{"compound": "gaseous ScCl2(OSiMe3)⁺", "system": "doublet, cation of: dichloro(trimethylsiloxo)scandium", "method": "ωB97X-D3(BJ)", "q_Hirshfeld(Sc) [e]": 0.82, "lowest Cl Hirshfeld atomic charge [e]": -0.20, "maximum Hirshfeld partial charge among the Cl atoms [e]": -0.19, "Hirshfeld charge on the trimethylsiloxo ligand [e]": 0.58, "Sc Hirshfeld spin population": 0.00, "Hirshfeld atomic spin population of each Cl": 0.00}